Calculated properties

formula & space group & case & functional & remark & result \\
\hline
diamond-cubic germanium & Fd$\bar{3}$m, cubic & nearest-neighbor $\mathrm{B_{Ge}}$–$\mathrm{Bi_{Ge}}$ pair, lowest-energy configuration for each charge state & HSE06 & - & change in formation energy at a hydrostatic volume change of -1.5% (charge 0) -46 meV; change in formation energy at a hydrostatic volume change of +1.5% (charge 0) 43 meV; change in formation energy at -2% biaxial strain in the (001) plane in the most favourable orientation (charge 0) -82 meV; change in formation energy at +2% biaxial strain in the (001) plane in the most favourable orientation (charge 0) 72 meV; change in formation energy at -1% strain under uniaxial stress along [110] in the most favourable orientation (charge 0) -26 meV; change in formation energy at +1% strain under uniaxial stress along [110] in the most favourable orientation (charge 0) 12 meV \\
HfO2 & Pca21 & C on O's site next to N on O's site, in its lowest form at each charge & HSE06 & the supercell may bias an open shell's anisotropy; not checked against measurements & change in formation energy at a hydrostatic volume change of -1.5% (charge 0) 66 meV; change in formation energy at a hydrostatic volume change of +1.5% (charge 0) -68 meV; change in formation energy at -2% biaxial strain in the (001) plane (charge 0) 650 meV; change in formation energy at +2% biaxial strain in the (001) plane (charge 0) -616 meV; change in formation energy at -1% strain under uniaxial stress along [100] (charge 0) 128 meV; change in formation energy at +1% strain under uniaxial stress along [100] (charge 0) -128 meV \\
A-lanthanum sesquioxide & - & nearest-neighbor $\mathrm{Y_{La}}$–$\mathrm{Y_{La}}$ pair, lowest-energy configuration for each charge state & HSE06 & the supercell may bias an open shell's anisotropy; not checked against measurements & change in formation energy at a hydrostatic volume change of -1.5% (charge -1, Fermi level at the valence band top) -128 meV; change in formation energy at a hydrostatic volume change of +1.5% (charge -1, Fermi level at the valence band top) 113 meV; change in formation energy at -2% biaxial strain in the (001) plane (charge -1, Fermi level at the valence band top) -229 meV; change in formation energy at +2% biaxial strain in the (001) plane (charge -1, Fermi level at the valence band top) 16 meV; change in formation energy at -1% strain under uniaxial stress along [100] in the most favourable orientation (charge -1, Fermi level at the valence band top) -71 meV; change in formation energy at +1% strain under uniaxial stress along [100] in the most favourable orientation (charge -1, Fermi level at the valence band top) -20 meV \\
wurtzite zinc monoxide & P6$_{3}$mc, hexagonal & $\mathrm{Pd_{Zn}}$, lowest-energy configuration for each charge state & HSE06 & not checked against measurements & change in formation energy at a hydrostatic volume change of -1.5% (charge -1, Fermi level at the valence band top) 79 meV; change in formation energy at a hydrostatic volume change of +1.5% (charge -1, Fermi level at the valence band top) -82 meV; change in formation energy at -2% biaxial strain in the (001) plane (charge -1, Fermi level at the valence band top) 161 meV; change in formation energy at +2% biaxial strain in the (001) plane (charge -1, Fermi level at the valence band top) -192 meV; change in formation energy at -1% strain under uniaxial stress along [100] in the most favourable orientation (charge -1, Fermi level at the valence band top) -6 meV; change in formation energy at +1% strain under uniaxial stress along [100] in the most favourable orientation (charge -1, Fermi level at the valence band top) -66 meV \\
wurtzite gallium mononitride & P6$_{3}$mc, hexagonal & nearest-neighbor $\mathrm{Al_{Ga}}$–$\mathrm{N_{i}}$ pair, lowest-energy configuration for each charge state & HSE06 & not checked against measurements & change in formation energy at a hydrostatic volume change of -1.5% (charge +1, Fermi level at the valence band top) 204 meV; change in formation energy at a hydrostatic volume change of +1.5% (charge +1, Fermi level at the valence band top) -198 meV; change in formation energy at -2% biaxial strain in the (001) plane (charge +1, Fermi level at the valence band top) 479 meV; change in formation energy at +2% biaxial strain in the (001) plane (charge +1, Fermi level at the valence band top) -340 meV; change in formation energy at -1% strain under uniaxial stress along [100] in the most favourable orientation (charge +1, Fermi level at the valence band top) 76 meV; change in formation energy at +1% strain under uniaxial stress along [100] in the most favourable orientation (charge +1, Fermi level at the valence band top) -67 meV \\
low quartz (silicon(IV) oxide) & - & nearest-neighbor $\mathrm{C_{O}}$–$\mathrm{K_{i}}$ pair, lowest-energy configuration for each charge state & HSE06 & the supercell may bias an open shell's anisotropy; not checked against measurements & change in formation energy at a hydrostatic volume change of -1.5% (charge 0) 83 meV; change in formation energy at a hydrostatic volume change of +1.5% (charge 0) -68 meV; change in formation energy at -2% biaxial strain in the (001) plane (charge 0) 248 meV; change in formation energy at +2% biaxial strain in the (001) plane (charge 0) -176 meV; change in formation energy at -1% strain under uniaxial stress along [100] in the most favourable orientation (charge 0) 26 meV; change in formation energy at +1% strain under uniaxial stress along [100] in the most favourable orientation (charge 0) -68 meV \\
diamond cubic elemental silicon & - & nearest-neighbor $\mathrm{Sb_{Si}}$–$\mathrm{Si_{i}}$ pair, lowest-energy configuration for each charge state & HSE06 & - & change in formation energy at a hydrostatic volume change of -1.5% (charge 0) 218 meV; change in formation energy at a hydrostatic volume change of +1.5% (charge 0) -215 meV; change in formation energy at -2% biaxial strain in the (001) plane in the most favourable orientation (charge 0) -99 meV; change in formation energy at +2% biaxial strain in the (001) plane in the most favourable orientation (charge 0) -607 meV; change in formation energy at -1% strain under uniaxial stress along [110] in the most favourable orientation (charge 0) -27 meV; change in formation energy at +1% strain under uniaxial stress along [110] in the most favourable orientation (charge 0) -188 meV \\
β-gallium sesquioxide & - & nearest-neighbor $\mathrm{Zn_{Ga}}$–$\mathrm{Zn_{Ga}}$ pair, lowest-energy configuration for each charge state & HSE06 & the pair may not be bound; not checked against measurements & change in formation energy at a hydrostatic volume change of -1.5% (charge -2, Fermi level at the valence band top) 108 meV; change in formation energy at a hydrostatic volume change of +1.5% (charge -2, Fermi level at the valence band top) -112 meV; change in formation energy at -2% biaxial strain in the (001) plane (charge -2, Fermi level at the valence band top) 155 meV; change in formation energy at +2% biaxial strain in the (001) plane (charge -2, Fermi level at the valence band top) -405 meV; change in formation energy at -1% strain under uniaxial stress along [100] (charge -2, Fermi level at the valence band top) 21 meV; change in formation energy at +1% strain under uniaxial stress along [100] (charge -2, Fermi level at the valence band top) -28 meV \\
c-boron nitride & - & $\mathrm{Ti_{B}}$, lowest-energy configuration for each charge state & HSE06 & not checked against measurements & change in formation energy at a hydrostatic volume change of -1.5% (charge -1, Fermi level at the valence band top) 508 meV; change in formation energy at a hydrostatic volume change of +1.5% (charge -1, Fermi level at the valence band top) -498 meV; change in formation energy at -2% biaxial strain in the (001) plane (charge -1, Fermi level at the valence band top) 927 meV; change in formation energy at +2% biaxial strain in the (001) plane (charge -1, Fermi level at the valence band top) -1236 meV; change in formation energy at -1% strain under uniaxial stress along [110] (charge -1, Fermi level at the valence band top) 202 meV; change in formation energy at +1% strain under uniaxial stress along [110] (charge -1, Fermi level at the valence band top) -319 meV \\
ordered Hf$_{0.5}$Zr$_{0.5}$O$_{2}$ & Pc, monoclinic & nearest-neighbor $\mathrm{La_{Hf}}$–$\mathrm{Va_{O}}$ pair, ordered alloy, lowest-energy configuration for each charge state & HSE06 & not checked against measurements & change in formation energy at a hydrostatic volume change of -1.5% (charge -1, Fermi level at the valence band top) 206 meV; change in formation energy at a hydrostatic volume change of +1.5% (charge -1, Fermi level at the valence band top) -203 meV; change in formation energy at -2% biaxial strain in the (001) plane (charge -1, Fermi level at the valence band top) 332 meV; change in formation energy at +2% biaxial strain in the (001) plane (charge -1, Fermi level at the valence band top) -341 meV; change in formation energy at -1% strain under uniaxial stress along [100] (charge -1, Fermi level at the valence band top) 28 meV; change in formation energy at +1% strain under uniaxial stress along [100] (charge -1, Fermi level at the valence band top) -32 meV \\
4H-carborundum & - & nearest-neighbor $\mathrm{S_{C}}$–$\mathrm{Ti_{Si}}$ pair, lowest-energy configuration for each charge state & HSE06 & not checked against measurements & change in formation energy at a hydrostatic volume change of -1.5% (charge 0) 338 meV; change in formation energy at a hydrostatic volume change of +1.5% (charge 0) -332 meV; change in formation energy at -2% biaxial strain in the (001) plane (charge 0) 988 meV; change in formation energy at +2% biaxial strain in the (001) plane (charge 0) -992 meV; change in formation energy at -1% strain under uniaxial stress along [100] in the most favourable orientation (charge 0) 190 meV; change in formation energy at +1% strain under uniaxial stress along [100] in the most favourable orientation (charge 0) -202 meV \\
zinc-blende GaAs & F-43m & Cr on Ga's site, in its lowest form at each charge & HSE06 & - & change in formation energy at a hydrostatic volume change of -1.5% (charge -1, Fermi level at the valence band top) 26 meV; change in formation energy at a hydrostatic volume change of +1.5% (charge -1, Fermi level at the valence band top) -27 meV; change in formation energy at -2% biaxial strain in the (001) plane in the most favourable orientation (charge -1, Fermi level at the valence band top) -116 meV; change in formation energy at +2% biaxial strain in the (001) plane in the most favourable orientation (charge -1, Fermi level at the valence band top) -302 meV; change in formation energy at -1% strain under uniaxial stress along [110] in the most favourable orientation (charge -1, Fermi level at the valence band top) -71 meV; change in formation energy at +1% strain under uniaxial stress along [110] in the most favourable orientation (charge -1, Fermi level at the valence band top) -74 meV \\
θ-aluminum(III) oxide & - & nearest-neighbor $\mathrm{Hf_{Al}}$–$\mathrm{Va_{Al}}$ pair, lowest-energy configuration for each charge state & HSE06 & the supercell may bias an open shell's anisotropy; not checked against measurements & change in formation energy at a hydrostatic volume change of -1.5% (charge -1, Fermi level at the valence band top) 143 meV; change in formation energy at a hydrostatic volume change of +1.5% (charge -1, Fermi level at the valence band top) -154 meV; change in formation energy at -2% biaxial strain in the (001) plane (charge -1, Fermi level at the valence band top) -36 meV; change in formation energy at +2% biaxial strain in the (001) plane (charge -1, Fermi level at the valence band top) -28 meV; change in formation energy at -1% strain under uniaxial stress along [100] (charge -1, Fermi level at the valence band top) 85 meV; change in formation energy at +1% strain under uniaxial stress along [100] (charge -1, Fermi level at the valence band top) -86 meV \\
zinc-blende SiGe & F-43m & Tc on Si's site, an ordered alloy, in its lowest form at each charge & HSE06 & not checked against measurements & change in formation energy at a hydrostatic volume change of -1.5% (charge 0) 21 meV; change in formation energy at a hydrostatic volume change of +1.5% (charge 0) -20 meV; change in formation energy at -2% biaxial strain in the (001) plane in the most favourable orientation (charge 0) -12 meV; change in formation energy at +2% biaxial strain in the (001) plane in the most favourable orientation (charge 0) -61 meV; change in formation energy at -1% strain under uniaxial stress along [110] in the most favourable orientation (charge 0) -1 meV; change in formation energy at +1% strain under uniaxial stress along [110] in the most favourable orientation (charge 0) -14 meV \\
Cu$_{2}$O (red copper oxide) & Pn$\bar{3}$m, cubic & nearest-neighbor $\mathrm{Cl_{O}}$–$\mathrm{Va_{Cu}}$ pair, lowest-energy configuration for each charge state & HSE06 & not checked against measurements & change in formation energy at a hydrostatic volume change of -1.5% (charge 0) 34 meV; change in formation energy at a hydrostatic volume change of +1.5% (charge 0) -62 meV; change in formation energy at -2% biaxial strain in the (001) plane in the most favourable orientation (charge 0) 10 meV; change in formation energy at +2% biaxial strain in the (001) plane in the most favourable orientation (charge 0) -27 meV; change in formation energy at -1% strain under uniaxial stress along [110] in the most favourable orientation (charge 0) -1 meV; change in formation energy at +1% strain under uniaxial stress along [110] in the most favourable orientation (charge 0) -7 meV \\
m-zirconium(IV) oxide & - & nearest-neighbor $\mathrm{La_{Zr}}$–$\mathrm{N_{O}}$ pair, lowest-energy configuration for each charge state & HSE06 & the supercell may bias an open shell's anisotropy; not checked against measurements & change in formation energy at a hydrostatic volume change of -1.5% (charge +3, Fermi level at the valence band top) 367 meV; change in formation energy at a hydrostatic volume change of +1.5% (charge +3, Fermi level at the valence band top) -393 meV; change in formation energy at -2% biaxial strain in the (001) plane (charge +3, Fermi level at the valence band top) 232 meV; change in formation energy at +2% biaxial strain in the (001) plane (charge +3, Fermi level at the valence band top) -547 meV; change in formation energy at -1% strain under uniaxial stress along [100] (charge +3, Fermi level at the valence band top) 115 meV; change in formation energy at +1% strain under uniaxial stress along [100] (charge +3, Fermi level at the valence band top) -127 meV \\